Simulation summary

| Formula | Space group | Theory | Result |
|---|---|---|---|
| scandium titanium nitride Sc5Ti3N8 | R-3m, No. 166 | r²SCAN+rVV10 | magnetic moment 0.00 μB/atom |
| Fe4Pt3Ga intermetallic | I4/mmm, No. 139 | DFT (r2SCAN) | maximum local moment m_max 3.14 μ_B; spontaneous magnetization 1.36 T; Fermi-level spin polarization magnitude 61 %; energy by which FM order is favored over the best competing order 67 meV per magnetic atom |